When a Pd₅Cu₄(101) slab (I4/mmm) (13.4 Å thin film) is calculated with r2SCAN+SOC, the average DOS within approximately ±0.2 eV of the Fermi level is 0.814 states/eV per atom.

We ran r2SCAN on Si substituting for Pt in PtIn2 (Fm-3m) (12.5% Si) and found that its average DOS within approximately ±0.4 eV of the Fermi level is 0.346 states/eV per atom.

We ran rVV10 on a ruthenium atom occupying a germanium lattice site (RuGe) in orthorhombic CuGeO₃ (x_Ru = 12.5%) (remark: not the ground state) and found that its cell spin magnetic moment is 6 μ_B and its maximum local spin moment is 0.606 μ_B.

We ran OFR2 on a scandium atom occupying a calcium lattice site (ScCa) in CaCu₂O₃ (Pmmn) (on 1 of 8 sublattice sites) and found that its average DOS within approximately ±0.4 eV of the Fermi level is 0.295 states/eV per atom.

When inverse Heusler Mn2CoSi (F-43m) is calculated with vdW-DF2, the average DOS within approximately ±0.4 eV of the Fermi level is 0.745 states/eV per atom, the spin polarisation of the electronic states near the Fermi level is 69.03 % and the maximum local spin moment is 2.477 μ_B.

We ran r2SCAN on a tungsten atom occupying a hafnium lattice site (WHf) in ordered Mg₀.₅Zn₀.₅Hf₀.₅Zr₀.₅ (P4mm) (on 1 of 8 sublattice sites) and found that its a is 3.086 Å, its c lattice constant is 8.325 Å, its average distance from the dopant site to its 12 nearest neighbors is 3.079 Å and its lattice volume change on a per-atom basis is -1.812 %.

When a nanosheet of InSiTe₃ (C2/m) (1 ML) is calculated with HSE06+BSE, the E_b (lowest direct exciton) is 0.409 eV and the energy of the first bright exciton is 1.120 eV.

When neutral ruthenium on the bismuth site (RuBi) in Zr₆RuBi₂ (P31m) (27-atom supercell, elemental reference states) is calculated with r2SCAN+SOC, the E_f is 1.29 eV.

We ran r2SCAN on the (11-20) surface of CaZnGe (P63/mmc) (4.2 Å film) and found that its specific surface energy is 1.05 J/m2.

When Ba2Sc2Sb2P (I4/mmm) is calculated with MACE-MPA-0 (machine-learned potential), the volume per atom is 31.9 Å³/atom.

When a neutral H interstitial in TiCu3S4 (P-43m) (32-atom cell) is calculated with GAM, the average DOS within approximately ±0.4 eV of the Fermi level is 0.624 states/eV per atom.

We ran PBEsol on an ordered In₀.₈Ga₀.₂P₀.₈Sb₀.₂(100) slab (Imm2) (6.3 Å thin film) and found that its specific surface energy is 0.66 J/m2.

We ran SG4 on an Au₂Sn₃(0001) slab (P6₃/mmc) (13.1 Å thin film) and found that its specific surface energy is 0.67 J/m2.

When orthorhombic Mo₂C is calculated with r2SCAN, the volume per atom is 12.4 Å³/atom.

When a KNO₂(001) slab (P2₁/c) (6.7 Å thin film) is calculated with LDA, the ionisation energy is 5.17 eV.

We ran r2SCAN on the (10-10) surface of Sr2Ni4GeSi (P-3m1) (3.5 Å film) and found that its specific surface energy is 1.59 J/m2.

When a Ta₄Ir(101) slab (I4/m) (9.0 Å thin film) is calculated with PBEsol, the average DOS within approximately ±0.2 eV of the Fermi level is 0.887 states/eV per atom.

When a neutral Te-on-Ge antisite (site 2 of 3) in SnGe3Te4 (Pm) (32-atom cell, from the pure elements) is calculated with LDA (remark: doubtful: it includes the strain energy of another functional's geometry), the E_f is 0.81 eV.

We ran r2SCAN on InGaS2 (C2/c) and found that its hole effective mass (harmonic mean over directions) is 0.634 m_0.

We ran PBEsol on a neutral Si vacancy (site 6 of 8) in GeSi4C2 (Cm) (42-atom cell) and found that its average DOS within approximately ±0.4 eV of the Fermi level is 0.201 states/eV per atom.

We ran AM05 on Nb substituting for In in chalcopyrite CuInS2 (I-42d) (1 in 8) and found that its cell spin magnetic moment is 1.923 μ_B and its maximum local spin moment is 1.326 μ_B.

When a nanosheet of HfSn₂S₄Se₂ (C2/m) (3 monolayers) is calculated with optB86b-vdW, the theoretical lowest direct bandgap is 0.690 eV.

We ran HSE06 on CsHg₂InSe₄ (I222) and found that its theoretical largest energy gap near the Fermi level is 2.464 eV and its theoretical HOMO-LUMO gap is 2.464 eV.

When a chlorine atom occupying an oxygen lattice site (ClO) in inverse perovskite Rb₃AuO (on 1 of 7 sublattice sites) is calculated with r2SCAN, the substitutional energy is -1.13 eV.

When Ag2CoSn3Se8 (R-3m) is calculated with PBEsol, the average DOS within approximately ±0.4 eV of the Fermi level is 0.270 states/eV per atom, the spin polarisation of the electronic states near the Fermi level is 18.51 % and the maximum local spin moment is 0.567 μ_B.

When Cd₄FeOTe₂Se₂ (C2) is calculated with SCAN+rVV10 (remark: doubtful: it includes the strain energy of another functional's geometry), the energy relative to the composition-weighted average of Cd₄FeOSe₄ and Cd₄FeOTe₄ in their I-4 forms is -9.396 meV atom⁻¹.

We ran r2SCAN on Rh3NiGa2 (P4/mmm) and found that its theoretical energy band gap is 0.00 eV.

We ran MS-PBEl on Co₇Ga (Fm-3m) and found that its average DOS within approximately ±0.4 eV of the Fermi level is 0.762 states/eV per atom, its spin polarisation of the electronic states near the Fermi level is -40.05 % and its maximum local spin moment is 1.625 μ_B.

When a TaNb₂Mo₃(101) slab (P4/mmm) (9.1 Å thin film) is calculated with r2SCAN, the average DOS within approximately ±0.2 eV of the Fermi level is 0.832 states/eV per atom.

We ran SevenNet-0 (machine-learned potential) on a neutral barium vacancy (VBa) in Ba₂Pt₈As (Cm) (33-atom supercell, elemental reference states) and found that its E_f is 4.61 eV.

We ran HSE06 on a manganese atom occupying a scandium lattice site (MnSc) in ScIn₂AlO₆ (C2/m) (on 1 of 4 sublattice sites) and found that its a is 9.310 Å, its b-axis lattice constant is 5.412 Å, its c lattice constant is 5.135 Å, its average distance from the dopant site to its 6 nearest neighbors is 2.044 Å and its lattice volume change on a per-atom basis is -1.093 %.

When Sr substituting for Mo in MoAl5 (C2/c) (1 in 6) is calculated with HSE12, the average DOS within approximately ±0.4 eV of the Fermi level is 0.203 states/eV per atom.